| crystal | symmetry | case | theory | result |
|---|---|---|---|---|
| Si₃GeSn₂ | I4̄m2 | +3% biaxial strain parallel to (001), zero out-of-plane strain | GFN1-xTB (tight binding) | strain energy 20.41 meV/atom; average in-plane normal stress (+ tensile, − compressive) 3.850 GPa |
| Ba2ZrTiSe6 | Fm-3m | - | DFT (PBEsol) | incompressibility 66 GPa |
| YNb₂Ge₂ | I4/mmm | - | HSE06 hybrid DFT | V/N 19.4 Å³ per atom |
| Cu2InGaSe4 | I-42m | - | PET-OMat-S (machine-learned potential) | V/N 23.9 Å³ per atom |
| RbIn₄I₅ | I4/m | - | mTASK | orientationally averaged effective hole mass (harmonic average) 0.561 m₀ |
| TiPd₂Sn | P4/mmm | - | PET-OMAD-S (machine-learned potential) | formation energy per atom -0.58 eV atom⁻¹ |
| 2H-SnS₂ | P3̄m1 | under +1.5% shear between [0001] and [112̄0] | HSE06+D3 | lowest zone-center optical phonon frequency (negative if imaginary) 205.7 1/cm |
| TaPt₂Se₂S₃Te | Cm | - | rVV10 | formation energy per atom -0.50 eV atom⁻¹ |